{"compound": "YScSb2", "system": "(001)-cut slab, approx. thickness: 8 Å, orientation: {110} (parent cubic basis), substitution: Bi for outermost Sb", "method": "r²SCAN", "DOS within ~0.2 eV of EF [states/eV per atom]": 0.316}
{"compound": "Ba2EuCu6Al3", "space_group": "No. 12", "method": "GGA-PBEsol", "formation energy from the elements [eV per atom]": -0.20}
{"compound": "KClF6", "space_group": "R-3", "system": "(11-20) surface, 7.5 Å film", "method": "r²SCAN", "surface energy γ [J/m^2]": 0.08}
{"compound": "Ti2MoFe", "space_group": "No. 123", "system": "(110) face, 6.4 Å thick layer", "method": "r²SCAN", "remark": "doubtful", "DOS within ~0.2 eV of EF [states/eV per atom]": 1.016, "spin polarisation of the electronic states near the Fermi level [%]": -27.63, "maximum atom-resolved spin moment [μ_B]": 2.610}
{"compound": "K3H2F", "space_group": "No. 71", "method": "SevenNet-l3i5 (machine-learned potential)", "bulk modulus K [GPa]": 22}
{"compound": "RuRh3", "space_group": "No. 139", "method": "WC", "remark": "doubtful: it includes the strain energy of another functional's geometry", "formation energy from the elements [eV per atom]": 0.03}
{"compound": "PtCu3", "space_group": "No. 221", "system": "Lu-on-Pt substitution, 1 of 8 replaced", "method": "GGA-PBEsol", "substitutional energy [eV]": 0.27}
{"compound": "AgRu", "space_group": "No. 166", "system": "(11-20) face, 5.4 Å thick layer", "method": "GGA-PBEsol", "DOS within ~0.2 eV of EF [states/eV per atom]": 1.445}
{"compound": "BaRhIrSn2", "space_group": "I-4m2", "system": "(100) surface, 8.9 Å film", "method": "GGA-PBEsol", "surface energy γ [J/m^2]": 1.04}
{"compound": "Ti2V2GaS8", "space_group": "No. 44", "system": "Sn-on-Ti substitution, 1 of 4 replaced", "method": "PBEsol+DMFT", "long-time d-shell moment in the paramagnet (maximum over sites) [μ_B]": 1.677, "largest instantaneous d-shell magnetic moment [μ_B]": 2.288}
{"compound": "Co5CuGa4", "space_group": "No. 123", "system": "(101) face, 11.1 Å thick layer", "method": "BEEF-vdW", "remark": "doubtful: it includes the strain energy of another functional's geometry", "surface energy γ [J/m^2]": 2.09}
{"compound": "Ru2PtCuAl2", "space_group": "No. 123", "system": "(110) face, 4.3 Å thick layer", "method": "GGA-PBEsol", "work function φ [eV]": 4.63}